{"compound": "Ti₅C₂N", "space_group": "#166", "method": "r2SCAN meta-GGA", "remark": "the magnetic order is undecided", "maximum local magnetic moment [Bohr magnetons]": 0.22, "magnetization [T]": 0.00, "magnitude of the spin polarisation of the Fermi-level density of states [%]": 0.00, "lowest energy among non-FM spin configurations, referenced to FM [meV per magnetic atom]": -4}
{"compound": "Mn₂MgSr₂As₂O₂", "space_group": "#139", "method": "r2SCAN meta-GGA", "maximum local magnetic moment [Bohr magnetons]": 3.90, "magnetization [T]": 0.00, "lowest energy among non-FM spin configurations, referenced to FM [meV per magnetic atom]": -506}
{"compound": "Na2FeAlO4", "space_group": "Pc", "method": "r²SCAN+U", "maximum local magnetic moment [Bohr magnetons]": 3.79, "magnetization [T]": 0.00, "lowest energy among non-FM spin configurations, referenced to FM [meV per magnetic atom]": -1}
{"compound": "Co₈N", "space_group": "#225", "method": "r2SCAN meta-GGA", "maximum local magnetic moment [Bohr magnetons]": 2.12, "magnetization [T]": 1.70, "magnitude of the spin polarisation of the Fermi-level density of states [%]": 68, "lowest energy among non-FM spin configurations, referenced to FM [meV per magnetic atom]": 63}
{"compound": "Mn4Fe10AlB4", "space_group": "P-4m2", "method": "r2SCAN meta-GGA", "maximum local magnetic moment [Bohr magnetons]": 2.86, "magnetization [T]": 2.02, "magnitude of the spin polarisation of the Fermi-level density of states [%]": 29, "lowest energy among non-FM spin configurations, referenced to FM [meV per magnetic atom]": 6}
{"compound": "CoYSi", "space_group": "#62", "method": "r2SCAN meta-GGA", "maximum local magnetic moment [Bohr magnetons]": 1.09, "magnetization [T]": 0.00, "magnitude of the spin polarisation of the Fermi-level density of states [%]": 0.00, "lowest energy among non-FM spin configurations, referenced to FM [meV per magnetic atom]": -40}
{"compound": "ZnCr5Se8", "space_group": "F-43m", "method": "r2SCAN meta-GGA", "maximum local magnetic moment [Bohr magnetons]": 3.42, "magnetization [T]": 0.63, "magnitude of the spin polarisation of the Fermi-level density of states [%]": 100, "lowest energy among non-FM spin configurations, referenced to FM [meV per magnetic atom]": 18}
{"compound": "WTi₂Hf", "space_group": "#225", "method": "r2SCAN meta-GGA", "maximum local magnetic moment [Bohr magnetons]": 0.59, "magnetization [T]": 0.31, "magnitude of the spin polarisation of the Fermi-level density of states [%]": 12, "lowest energy among non-FM spin configurations, referenced to FM [meV per magnetic atom]": 4.8}